Simulation summary

According to DFT-PBEsol, Cu1 Ni1 Pd1 in No. 107 has a longitudinal speed of sound in a polycrystal of 5.242 km/s, a transverse speed of sound in a polycrystal of 2.542 km/s and an elastic Debye temperature of 369.8 K.
According to DFT-r2SCAN, a neutral P vacancy (VP) (next to 1 B) in B1 Ga2 P3 in No. 156 (24-atom cell) has a largest shift of a host atom of 0.328 Å.
At the DFT-PBEsol level, Ga8S8TeSe3 in Pmm2 shows a hole mass (harmonic mean over directions) of 1.939 m_e and an energy of mixing from Ga2S2Te and Ga2S2Se in the I41md structure of 1.567 meV/atom.
At the WC level, a neutral Cr self-interstitial (Cr_i) in Cr1 H6 K2 Na1 in No. 225 (30-atom cell, from the pure elements) (remark: doubtful: it includes the strain energy of another functional's geometry) shows a defect formation energy of 3.62 eV.
According to DFT-PBEsol, Br2 Ca3 Cl1 P1 in No. 123 has a hole mass (harmonic mean over directions) of 0.387 m_e, a shear modulus (Hill average) of 26.68 GPa, a Young's modulus (Hill average) of 65.80 GPa, a highest zone-centre vibration of the computed cell of 252.2 cm⁻¹, an energy of mixing from Ca3PBr3 and Ca3PCl3 in the Pm-3m structure of 4.526 meV/atom and a Poisson's ratio (Hill average) of 0.233.
According to DFT-r2SCAN, the (0 0 1) surface plane of Ga6 Hf1 Ti5 in No. 71 (6.0 Å film) has a work function of 4.06 eV.
According to DFT-r2SCAN, a film with its surfaces parallel to the (110) planes of Ca1 Ga1 Sc1 Zn1 (about 7 Å thick, with Mg for the outermost Ca) has a calculated band gap of 0.00 eV.
According to DFT-HSE06, the (1 1 0) surface plane of C2 Ge3 in No. 44 (8.1 Å film) (remark: doubtful: it includes the strain energy of another functional's geometry) has a surface energy of 1.87 J/m2.
According to DFT-r2SCAN, a neutral La vacancy (VLa) in La1 Rh1 Si2 in No. 11 (32-atom cell) has a mean outward shift of the defect site's first shell of neighbours of -0.026 Å and a largest shift of a host atom of 0.187 Å.
According to mBEEF, a neutral Fe vacancy (VFe) (next to 4 Co and 4 Fe) in Co1 Fe3 Mn1 in No. 107 (25-atom cell) has a density of states within about 0.4 eV of the Fermi level of 0.628 states/eV per atom, a spin polarisation near the Fermi level of 0.55 %, a net spin moment of the cell of 46.62 μB and a largest spin moment on one atom of 2.779 μB.
At the r2SCAN+SOC level, the (110) surface of YRhGe in Pnma (5.4 Å film) shows a calculated band gap of 0.00 eV.
According to MACE-MPA-0 (machine-learned potential), Ge5 Si6 Sn1 in No. 1 has a volume of 20.6 Å³/atom.
At the DFT-PBEsol level, the (1 0 1) surface plane of Co3 Fe2 Mn2 in No. 139 (8.2 Å film) (remark: doubtful) shows a net moment of 1.85 μB/atom.
According to DFT-HSE06, Sn-site Bi (BiSn) (4-fold site) in Ge1 N8 Si3 Sn2 in No. 160 (1 in 4) (remark: doubtful: it includes the strain energy of another functional's geometry) has a substitution energy of 3.53 eV.
According to DFT-HSE06, the (100) surface of MgTaRh2 in I4/mmm (4.2 Å film) has a work function of 4.29 eV.
At the r2SCAN+D3(BJ) level, Bi substituting for Se (site 3 of 6) in NbWMoSe6 in Cm (1 in 18) shows a lattice constant a of 13.27 Å, a lattice constant b of 3.344 Å, a lattice constant c of 10.10 Å, a mean distance from the doped site to its 3 nearest neighbours of 2.922 Å and a change in volume per atom of 1.781 %.
According to vdW-DF-C09, the (11-20) surface plane of C1 N3 Ti3 V1 in No. 160 (7.4 Å film) has a density of states within about 0.2 eV of the Fermi level of 0.517 states/eV per atom.
According to r2SCAN+SOC, a neutral As self-interstitial (As_i) in As3 Cu4 Ge1 Sr2 in No. 115 (30-atom cell) has a density of states within about 0.4 eV of the Fermi level of 0.332 states/eV per atom.
According to DFT-r2SCAN, a neutral Pt-on-Sn antisite in Sc2PtSn in P21/m (32-atom cell, from the pure elements) has a defect formation energy of -0.55 eV.
According to HSEsol, the (0 1 0) surface plane of ordered Cd0.8Zn0.2S in No. 44 (10.2 Å film) has a calculated band gap of 2.56 eV.
According to PET-MAD-S 1.6 (machine-learned potential), Bi1 Ge1 Sc3 Te2 Y1 in No. 6 has a bulk modulus of 60 GPa.
At the DFT-HSE06 level, the (1 1 0) surface plane of Ag2 Au3 Sn2 in No. 12 (7.6 Å film) (remark: doubtful: it includes the strain energy of another functional's geometry) shows a surface energy of 0.55 J/m2.
According to DFT-HSE06, a neutral H vacancy in Ba2OsH6 in Fm-3m (36-atom cell, from the pure elements) (remark: doubtful: it includes the strain energy of another functional's geometry) has a defect formation energy of 1.77 eV.
At the DFT-r2SCAN level, Co2 Cu3 Ni2 in No. 166 shows an energy of formation of 0.04 eV/atom.